With r2SCAN+rVV10, we obtain for the tetragonal P42/nmc phase of Hf0.5Zr0.5O2 with La (6.25% of cation sites) and Gd (6.25% of cation sites), charge-balanced by vacancies on 3.12% of the O sublattice (fully relaxed, single Hf14Zr14La2Gd2O62 SQS) an effective coordination of Gd atoms of 7.4, an average bond length lav of Gd of 2.354 Å, an effective coordination of O atoms of 3.4 and an average bond length lav of O of 2.166 Å.